| Crystal | Space group | Case | Method | Result |
|---|---|---|---|---|
| AlMnSi | #129 | - | DFT-PBEsol | computed band gap 0.00 eV |
| Mg3La3PdAu2 | P-62m | (10-10) surface, 20.1 Å film | r2SCAN+SOC | density of states within about 0.2 eV of the Fermi level 0.823 states/eV per atom |
| HfCoAl2 | Cmcm | - | DFT-PBEsol | lowest optical phonon at the zone centre (negative if imaginary) 101.5 cm⁻¹ |
| NiCa$_{2}$O$_{4}$ | #227 | - | N12 | formation energy -1.62 eV/atom |